{"compound": "Ba4Ga6O12S", "space_group": "I-43m", "system": "in the unit cell of Sr4Ga6O12S", "method": "HSE06", "calculated smallest direct gap [eV]": 3.719, "median optical transition energy [eV]": 10.58}
{"compound": "Ba3In2O6", "space_group": "I4/mmm", "method": "PBEsol", "calculated smallest direct gap [eV]": 1.468}
{"compound": "In3AsS3", "space_group": "Cm", "method": "evGW0@r²SCAN", "calculated smallest direct gap [eV]": 1.579, "median optical transition energy [eV]": 6.005}
{"compound": "Al6NP4As", "space_group": "P3m1", "system": "pressure: 6 GPa", "method": "PBEsol", "calculated smallest direct gap [eV]": 0.175}
{"compound": "Cd3Be5S4Se4", "space_group": "P3m1", "system": "pressure: 4 GPa", "method": "PBEsol", "calculated smallest direct gap [eV]": 0.630}
{"compound": "Mg3CdZn3O7", "space_group": "R3m", "method": "r2SCAN", "calculated smallest direct gap [eV]": 1.007}
{"compound": "C12H12N2Se2", "space_group": "P-1", "system": "at 3 GPa", "method": "HSE06+D3", "calculated smallest direct gap [eV]": 2.872, "mh* (harmonic average over directions) [m_0]": 1.468}
{"compound": "magnesium sulphide", "space_group": "R3m", "method": "HISS", "calculated smallest direct gap [eV]": 5.134, "mh* (harmonic average over directions) [m_0]": 0.739}
{"compound": "ordered Mo0.5W0.5O3", "space_group": "P4mm", "system": "ε = -2.4% along [110], all other strain components zero", "method": "HSE06@PBE", "calculated smallest direct gap [eV]": 1.455}
{"compound": "TeOBr4", "space_group": "I4/m", "system": "in the unit cell of WOBr4", "method": "B3PW91", "calculated smallest direct gap [eV]": 1.352}
{"compound": "ordered W0.75Mo0.25O3", "space_group": "I4mm", "system": "pressure: 3 GPa", "method": "HSE06", "calculated smallest direct gap [eV]": 1.496}
{"compound": "Cd2In2O5", "space_group": "R3m", "method": "PBEsol", "remark": "doubtful: the gap is so narrow that the bands may be crossed or inverted", "calculated smallest direct gap [eV]": 0.106}
{"compound": "CsGaSe2", "space_group": "Immm", "system": "pressure: 8 GPa", "method": "HSE06", "calculated smallest direct gap [eV]": 3.115, "median optical transition energy [eV]": 7.105}
{"compound": "SrPdAs2O6", "space_group": "R3m", "method": "DD-PBE0", "calculated smallest direct gap [eV]": 2.459}
{"compound": "ordered AcLu2O4I0.5Br0.5", "space_group": "I4/mmm", "method": "r²SCAN+rVV10", "calculated smallest direct gap [eV]": 2.233}
{"compound": "PbSnS2", "space_group": "Amm2", "system": "+1% biaxial strain in the (001) plane, other dimensions held", "method": "LDA", "calculated smallest direct gap [eV]": 0.635}
{"compound": "ScGe2InTe5", "space_group": "P3m1", "system": "in the unit cell of ScGe2BiTe5", "method": "GW (G₀W₀@HSE06)", "calculated smallest direct gap [eV]": 1.028}
{"compound": "HfSi6C7", "space_group": "Imm2", "method": "evGW0@r²SCAN", "calculated smallest direct gap [eV]": 1.575}
{"compound": "C18H10Cl2", "space_group": "P-1", "system": "pressure: 1 GPa", "method": "TASK", "calculated smallest direct gap [eV]": 1.460}
{"compound": "Hf2SnS5Se", "space_group": "P3m1", "system": "-3% biaxial strain in the (0001) plane", "method": "HSE06+D3", "calculated smallest direct gap [eV]": 2.070, "mh* (harmonic average over directions) [m_0]": 0.294, "E_strained − E_unstrained [meV atom⁻¹]": 23.56, "average of the two in-plane principal stresses (tension taken as positive) [GPa]": -5.535}
{"compound": "Hg3Be5S7Se", "space_group": "P3m1", "method": "TM", "calculated smallest direct gap [eV]": 0.574}
{"compound": "CBrN", "space_group": "P4/nmm", "method": "rVV10", "calculated smallest direct gap [eV]": 4.870}
{"compound": "cesium hexafluoroplatinate(IV)", "space_group": "P-3m1", "method": "optB88-vdW", "calculated smallest direct gap [eV]": 2.553}
{"compound": "SrInAlS4", "space_group": "P4/nbm", "method": "GW (G₀W₀@r²SCAN)", "calculated smallest direct gap [eV]": 4.235}